DFT results

crystal & space group & system & method & remark & result \\
\hline
Ga7As3PSb3 & P1, No. 1 & - & DFT-PBE & - & E_f -0.25 eV atom⁻¹ \\
ordered MgGe0.5Si0.5N2 & Pc, No. 7 & - & rSCAN & doubtful: it includes the strain energy of another functional's geometry & E_f -1.09 eV atom⁻¹ \\
ordered TiSi0.5Ge0.5 & C2/m, No. 12 & neutral vacant Ti site (Va_Ti), 32-atom cell & DFT-PBE & - & avg. 1NN radial relaxation around the defect (+ outward, − inward) -0.056 angstrom; maximum atomic displacement in the host lattice 0.138 angstrom \\
VSe & - & (11-20)-oriented film, about 7 Å thick, with S for the outermost Se & DFT (r2SCAN) & doubtful & vacuum work function 4.29 eV \\
ordered Ga0.4Al0.6As & R3m, No. 160 & - & PET-MAD-S 1.6+D3(BJ) (machine-learned potential) & - & C44 35.43 GPa \\
ordered In0.25Ga0.75Te0.5Se0.5 & P3m1, No. 156 & substitutional Cl impurity at the Te site (Cl_Te) (next to 3 Ga), 1 in 8 & PBE+D3(BJ) & doubtful: the moment doesn't fit the electron count, so bands are partly filled on this k-mesh & total magnetic moment per cell 0.556 μ_B; largest single-site spin moment (m_max) 0.047 μ_B \\
Fe2Co & - & (010)-oriented film, about 8 Å thick ({110} on the underlying cubic axes), with Al for the outermost Fe & DFT (r2SCAN) & - & vacuum work function 4.44 eV \\
NiAs-type CrTe & - & (11-20) facet, 6.1 Å film & DFT-PBE & - & vacuum work function 4.13 eV \\
MnP-type PtGe & Pnma, No. 62 & (001) facet, 6.2 Å film & DFT (LDA) & doubtful: it includes the strain energy of another functional's geometry & surface formation energy 1.36 J/m2 \\
ordered ZrSe0.5Te1.5 & P3m1, No. 156 & substitutional I impurity at the Te site (I_Te) (site 1 of 3), under -0.5% of biaxial strain in the (0001) plane, 16.7% I & rev-vdW-DF2 & doubtful: the moment doesn't fit the electron count, so bands are partly filled on this k-mesh & total magnetic moment per cell 0.794 μ_B; largest single-site spin moment (m_max) 0.357 μ_B \\
WTe2 & - & free-standing 2D crystal & DFT-PBEsol & doubtful & a 3.445 angstrom; b 6.244 angstrom \\
Co3NiSi4 & R3, No. 146 & substitutional Au impurity at the Ni site (Au_Ni), 1 in 4 & rev-vdW-DF2 & - & electronic density of states near the Fermi level (within about 0.4 eV) 0.366 states/eV per atom \\
MoSeTe & P-3m1, No. 164 & free-standing 2D crystal, 4 layers & PBE+D3(BJ) & - & hole conductivity effective mass (directional harmonic mean) 0.743 m_0 \\
ordered Mg0.25Zn0.75O & P3m1, No. 156 & neutral vacant O site (Va_O) (site 2 of 4), 32-atom cell, from the pure elements & PBE+D3(BJ) & doubtful: it includes the strain energy of another functional's geometry & formation enthalpy 4.30 eV \\
BiSbBr6 & C2, No. 5 & - & PBE+D3(BJ) & - & bulk modulus K 11 GPa \\
α-WSi2 & - & under +2% of biaxial strain in the (001) plane & DFT-PBE & - & electronic density of states near the Fermi level (within about 0.4 eV) 0.128 states/eV per atom \\